Computed values

Q: What does CCSD(T)//ωB97X-D3(BJ) give for the gas-phase electron–WSF collision process yielding the WF⁺ fragment ion, a neutral S atom and 2 free electrons (remark: not checked against measurements)?
A: The thermochemical threshold at 0 K is 13.69 eV.

Q: What does HSE06 (relaxed in HSE06) give for hydrogen interstitial (H_i) in a-In-Ga-Zn-O with In:Ga:Zn = 1:1:2 (Δμ = 0 relative to ½H₂, EF = CBM, sample 7 with 162 atoms) (remark: a learned potential made the glass; not checked against measurements)?
A: The formation energy at the energetically preferred site for net charge -1, taking only the hydride form for the -1 state is 0.51 eV.

Q: What does HSE06+D3(BJ)//r²SCAN+rVV10 give for a 2-atom In cluster on hydroxylated α-Al2O3(0001), with 15.3 bridging OH per nm² (lowest form found, unreacted with the surface) (remark: the same calculation in r2SCAN+rVV10 missed its lab check)?
A: The −E_form per atom of the adsorbed cluster, relative to isolated adatoms (positive = stable) is 0.27 eV, the energy to remove one atom from the cluster as an isolated adatom is 0.54 eV and the Eb = (E_slab + n E_atom − E_cluster/slab)/n is 1.37 eV.

Task: estimate the scalar-relativistic MP2 result for the isolated neutral Si–As diatomic system (lowest state found, head-on (180° c.m. scattering), c.m. energies) (remark: not checked against measurements).
Answer: r_min(E = 1000 eV) 0.4871 angstrom and r_min(E = 3000 eV) 0.3217 angstrom

Q: What does vdW-DF2 give for MeSO3H adsorbed on bare Co(0001) (coverage 1.19 per nm², intact) (remark: the same calculation in r2SCAN+rVV10 missed its lab check; at best metastable, as a reacted form is lower in r2SCAN+rVV10)?
A: The adsorption energy, defined as E(adsorbate/surface) − E(surface) − E(free adsorbate) is -0.49 eV.

Q: What does CCSD(T)//ωB97X-D3(BJ) give for the gas-phase dissociative electron attachment e⁻ + MoF(OH) → Mo(OH) + F⁻ (remark: not checked against measurements)?
A: The thermochemical threshold at 0 K is 2.07 eV.

Q: What does CCSD(T)//ωB97X-D3(BJ) give for the gas-phase dissociative ionization e⁻ + AlMe3(SMe2) → AlMe3⁺ + Me2S + 2 e⁻ (remark: not checked against measurements)?
A: The thermochemical threshold at 0 K is 9.71 eV.

Q: What does r²SCAN+rVV10 give for a capacitor at V = 0 (film: wurtzite Al₀.₆₇Sc₀.₃₃N (0001), both electrodes: TiN (111) with Ti termination) (16 cation layers, cation-ordered alloy with the minority species in zigzag chains, rocksalt-structured TiN strained into lattice match with the film, sharp-interface monodomain model, layers indexed from the interface at the tail of P) (remark: not checked against measurements; the electrode is strained by up to 5.6%)?
A: The average cation charge from Bader analysis in cation layer 1 is 2.14 e, the average cation charge from Bader analysis in cation layer 2 is 2.23 e, the average cation charge from Bader analysis in cation layer 3 is 2.23 e, the average cation charge from Bader analysis in cation layer 4 is 2.23 e, the average cation charge from Bader analysis in cation layer 5 is 2.23 e and the average cation charge from Bader analysis in cation layer 6 is 2.23 e.

Q: What does r²SCAN+rVV10 give for a single Zn atom adsorbed on graphene (remark: this method missed its lab check on metal adatoms)?
A: The E_ads (vs. isolated atom, negative = bound) is -0.146 eV.

Q: What does HSE06 on r²SCAN geometries give for Sb-doped In₂O₃ (Ia-3, 9.5×10²⁰ cm⁻³, 3.12% of In sites substituted) (neutral dopant in a periodic supercell, site coordinated by 6 O, undoped r2SCAN lattice parameters, site symmetry -3, without SOC) (remark: this method missed its lab check; another form is close in energy, and other methods may prefer it; its carriers just fill a band of the ordered array, and might be free in a random alloy)?
A: The computed doping-induced band gap change between the host-like band edges is -0.347 eV.

Q: What does r²SCAN with semicore states give for a Ga atom (bonded to 4 O at 1.83 to 1.90 Å) in underdense amorphous InGaZnO₄ of density 5.53 g/cm³ (non-defective cell, melt-quench realization 8) (remark: such values missed their lab check; a learned potential made the glass)?
A: The ⁷¹Ga C_Q is -25.8 MHz.

Q: What does DFT-r2SCAN give for wurtzite GaN with Be on 12.5% of the cation sites and compensating vacancies on 4.17% of the N sites (cell and ions relaxed to zero stress, single Ga₄₂Be₆N₄₆ SQS cell) (remark: not checked against measurements)?
A: The thickness-mode electromechanical coupling coefficient kt² is 1.4 %.

Q: What does rev-vdW-DF2 give for adsorbed CH₄ on the Mo–Si-terminated t-MoSi₂(110) surface (t = tetragonal) (remark: this method missed its lab check)?
A: The energy of adsorption (negative = exothermic) is -0.24 eV.

Q: What does DFT-r2SCAN give for Ni-for-Si substitution at the Σ5 (210)[001] STGB of fluorite NiSi₂ (in place of an silicon atom 1.9 Å from the boundary plane, one antisite atom per 1.30 nm²) (remark: not checked against measurements)?
A: The ΔE_seg from a substitutional site in bulk NiSi₂ (negative = attractive) is 0.21 eV.

Q: What does rev-vdW-DF2//r²SCAN+rVV10 give for the reaction Al(NMe2)* + F* + HNMe2(g) → Al(NMe2)2* + HF(g) at the added Al atom (originally bonded to 5 F) on α-AlF3(01-12) with one added AlF3 unit (1.92 nm² cell) (remark: not checked against measurements)?
A: The energy of reaction for ligand uptake is 0.80 eV.

Q: What does r²SCAN+rVV10//rev-vdW-DF2 give for the surface step cyclo[CCHCHCHCHCH]* → cyclo[CCCHCHCHCH]* + H* on the Ru/Si-terminated CsCl-type RuSi(110) surface (remark: not checked against measurements)?
A: The surface reaction energy ΔE, each adsorbate in its own cell is 0.63 eV.

Task: estimate the DFT-r2SCAN result for an oxygen monovacancy adjacent to tin incorporated on the hafnium sublattice in monoclinic HfO₂ (P2₁/c) (O site with Hf coordination number 3 and average bond distance 2.08 Å, supercell moment 1 μB for charge +1, 0 μB for charge 0) (remark: one charge is never the lowest (negative U); the host also self-traps holes; such values missed their lab check).
Answer: luminescence band width at 0 K for capture of a hole by the defect with charge 0 0.47 eV

Q: What does ωB97M-V/SMD//B3LYP-D4 give for the second intermediate in the aqueous cleavage of the Ge-O bond of Ge(OH)3-OSiH3 (a cluster model of SiGe's oxide) by NH3 (3 further explicit waters, etchant at 1 mol/L, associative path; at this point: adduct)?
A: The Wiberg index of the scissile Ge–O bond to the leaving group is 0.58, the IAO charge on the central Ge atom is 1.66 e, the leaving O atom charge (IAO) is -1.01 e and the WBI of the newly formed Ge–N bond is 0.45.

Task: estimate the DFT-PBEsol result for Sc on In's site in bixbyite In2O3 (Ia-3) (C2-symmetric In site, neutral).
Answer: separation between the scandium atom and each of its 2 nearest oxygen atoms 2.09 angstrom, radial force constant kr between Sc and each of its 2 nearest O neighbours 3.9 eV/Å², d(Sc–O) for the 3rd–4th nearest O atoms 2.13 angstrom, k_stretch(Sc–O) for the 3rd–4th nearest O 3.0 eV/Å², interatomic distance r between Sc and its 5th–6th closest O atoms 2.20 angstrom and k_stretch(Sc–O) for the 5th–6th nearest O 1.9 eV/Å²

Task: estimate the HSE06 on r²SCAN geometries result for C substituting for Al at an IDB*-type inversion domain boundary on (101̄0) in AlN (P6₃mc) (charge state +1) (remark: not checked against measurements).
Answer: E_seg at the site nearest the fault plane, negative for binding -0.182 eV and segregation energy at the lowest-energy site near the fault (negative = bound) -0.188 eV

Q: What does RPBE give for GeH4 adsorbed on bare RuAl(110) (coverage 1.00 per nm², reacted: split into GeH2 (on Ru) and 2 × H (on Ru), 2 Ge-H bonds opened) (remark: the same calculation in r2SCAN+rVV10 missed its lab check)?
A: The adsorption energy of the reacted state relative to the gas-phase molecule (negative if exothermic) is -2.29 eV.

Task: estimate the r²SCAN+rVV10 result for the etch step (*O)2Si(CH3)2 + HF(g) → (*O)2SiF(CH3) + CH4(g) (HF replacing CH3) on a-SiO₂ surface at a coverage of 4.1 Si-CH₃ nm⁻² (central Si with r(Si–O) = 1.64, 1.65 Å and r(Si–C) = 1.84, 1.85 Å before reaction, scissile bond 1.84 Å, A_cell = 1.45 nm²) (remark: one patch of a glass that a learned potential made; one site of one small amorphous model).
Answer: Si-F distance at the transition state (a bond that the reaction forms) 2.03 Å, C-H distance at the transition state (a bond that the reaction forms) 1.25 Å, scissile F–H bond length in the transition structure 1.28 angstrom, scissile Si–C bond length in the transition structure 2.08 angstrom and lower bound on the imaginary frequency of the transition state 623 cm-1

Q: What does RPBE//rev-vdW-DF2 give for the dissociation of adsorbed CH₃C(O)₂CHC(CH₃)O into adsorbed CH₃C(O)₂CHC(CH₂)O and H on Mo(110) (remark: not checked against measurements)?
A: The surface reaction energy ΔE, each adsorbate in its own cell is -0.43 eV.

Task: estimate the transition-state theory on rev-vdW-DF2//r²SCAN+rVV10 result for the reaction Hf(MeCp)2Me(OMe) → C14H19HfO* + H* (by C-H scission; Hf(MeCp)2Me(OMe) = methoxo(methyl)bis(methylcyclopentadienyl)hafnium) at a full inhibitor layer of butanethiol (bound by BuSH → C4H9* + S* + ½ H2; 2.7 per nm²) on clean tungsten (110) surface (at a gas pressure of 10 Pa, in a 1.48 nm² simulation cell) (remark: not checked against measurements; with estimated vibrations).
Answer: Arrhenius parameter Ea for the rate constant from the adsorbed state at 250 °C 1.09 eV, log10 k_fwd (k_fwd in s⁻¹, adsorbed reactant) at 250 °C 0.2, common logarithm of the rate coefficient for the reverse process (per second) at 250 °C 6.2 and log10 of the reactive sticking probability at 250 °C -11.8

Task: estimate the optB88-vdW//rev-vdW-DF2 result for CH₂OH on Si/Ti-terminated Ti₅Si₃(0001) (remark: the same calculation in rev-vdW-DF2 missed its lab check; the program warned about an electronic state).
Answer: energy of formation from CH₄(g), H₂O(g) and H₂(g) -0.30 eV

Task: estimate the r²SCAN+rVV10 result for lone sodium adatom on suspended monolayer graphene with a carbon monovacancy (adatom binding site, substrate supercell of 71 atoms).
Answer: φ on the metal-atom side 3.22 eV

Q: What does PBE0-D3(BJ) give for gaseous Si(nBu)(NMe2)3?
A: The d(Si-C), centre to ligand is 1.875 angstrom, the d(Si-N), centre to ligand is 1.728 angstrom, the intrinsic atomic orbital charge on the central Si is 1.41 e and the atoms-in-molecules (AIM) charge of the central Si atom is 3.07 e.

Task: estimate the binary-encounter-Bethe (BEB) theory on Hartree-Fock orbitals with an ωB97M-V threshold result for gaseous RuOI2 (name: diiodooxoruthenium) (remark: not checked against measurements; Hartree-Fock's electronic state may differ from DFT's; a ground state's spin is unsure).
Answer: total electron ionization cross section at 70 eV 15.0 Å², total electron ionization cross section at 100 eV 14.3 Å², total electron ionization cross section at 200 eV 11.0 Å², total electron ionization cross section at 500 eV 6.38 Å² and total electron ionization cross section at 1000 eV 3.85 Å²

Task: estimate the binary-encounter-Bethe (BEB) theory on Hartree-Fock orbitals with an ωB97M-V threshold result for gaseous AlCl2(NSi2H6) (name: dichloro(disilylamido)aluminium) (remark: not checked against measurements).
Answer: ionization rate constant Kiz for Maxwellian electrons at Te = 2 eV 2.7e-16 m³/s, ionization rate constant Kiz for Maxwellian electrons at Te = 3 eV 2.8e-15 m³/s, ionization rate constant Kiz for Maxwellian electrons at Te = 5 eV 2.2e-14 m³/s and ionization rate constant Kiz for Maxwellian electrons at Te = 10 eV 1.2e-13 m³/s

Q: What does DFT-HSE06 give for a nitrogen monovacancy adjacent to carbon incorporated on the silicon sublattice in β-Si₃N₄ (charge -2, spin 1/2, on the N site with 3 Si at a mean 1.74 Å, about C1 symmetry, nucleus: N with 2 Si at 1.62 Å, 2.71 Å from the atom with the most spin)?
A: The isotropic ¹⁴N hfcc is 8.66 MHz, the axial part b of the ¹⁴N hyperfine interaction (A∥ = a_iso + 2b) is 0.96 MHz, the ¹⁴N quadrupole coupling constant e²qQ/h is 0.95 MHz, the asymmetry parameter η is 0.12, the integrated spin magnetization in the atom's Voronoi volume is 0.023 electrons and the integrated s spin density inside the atomic PAW sphere is 0.003 electrons.

Q: What does ωB97X-D3(BJ) give for the homogeneous gas reaction WO₂Cl₂ + N₂H₄ → WO(NH₂NH)(OH)Cl₂ (addition route)?
A: The q_Hirshfeld(W) in the first reactant is 0.78 e, the reacting H-N bond distance in reactant 2 is 1.02 angstrom and the Mayer bond order (MBO) of the reactive H–N bond in the second reactant is 0.99.

Task: estimate the DFT-r2SCAN result for Ga₁₆Co₃Y₄ (P4/mmm) (r²SCAN geometry).
Answer: resistivity–mean free path product for transport along a, constant-λ approximation 30.4 ×10⁻¹⁶ Ω m², ρ₀λ product along c (constant mean free path approximation) 103 ×10⁻¹⁶ Ω m² and constant-mean-free-path ρλ (harmonic mean over the three principal axes) 39.8 ×10⁻¹⁶ Ω m²